{"formula": "diffusion of the pair of substitutional Al and a vacancy on Ta sites along the (10-11) twin boundary in WC-type TaN", "xc": "RPBE", "remark": "not checked against measurements; not relaxed in its magnetic state", "minimum migration barrier over directions, relative to the bulk value [eV]": -0.62, "migration barrier in the easiest direction minus the bulk's, plus the segregation energy [eV]": -2.31}